Simulation summary

crystal & system & theory & remark & activation energy for reaction out of the adsorbed state from the Arrhenius equation at 250 °C [eV] & log10 of the first-order rate constant for reaction of the adsorbed species, in s⁻¹, at 250 °C \\
\hline
a-HfO2 with a surface OH coverage of 6.7 per nm² & reaction O-H* + HfI4 → O-HfI3* + HI at a full inhibitor layer of (dimethylamino)trimethylsilane (bound by SiMe3(NMe2) + H* → SiC3H9* + C2H7N; 2.5 per nm²), less one molecule per cell,, 1.19 nm² slab cell, gas phase at 10 Pa & transition-state theory on rev-vdW-DF2//r²SCAN+rVV10 & not checked against measurements; a higher saddle may lie on the way; a lower path may exist; from a constrained structure, not a true saddle; one patch of a glass that a learned potential made; the rate leaves out the wait in a deeper state, so may be far too fast; the top may be a constrained point on the way into the layer; with estimated vibrations & 0.78 & 5.3 \\
bare (100) face of TiN & reaction [C4H3S]* + Mo(CO)6 → [C4H3S]Mo(CO)5* + CO at a full inhibitor layer of thiophene (bound by thiophene → C4H3S* + ½ H2; 3.9 per nm²), 1.78 nm² slab cell, gas phase at 10 Pa & transition-state theory on optB88-vdW//r²SCAN+rVV10 & not checked against measurements; its electronic state is in doubt; with estimated vibrations & 1.12 & -0.2 \\